Calculated properties

Task: estimate the DFT (r2SCAN) result for a tetragonal IrSr$_{2}$N$_{2}$(1 1 0) slab (I4/mmm, #139).
Answer: work function 2.64 eV

Q: What does r2SCAN+rVV10 give for aluminium antimonide (AlSb)?
A: The density is 4.23 g/cm³, the energy above competing phases is -238 meV/atom and the cohesive energy is 3.51 eV/atom.
Experiment gives it a density of 4.26 g/cm³ (300 K) and a cohesive energy of 160 kcal/mol (ZnS type, atomization enthalpy at 298 K, thermochemical cycle).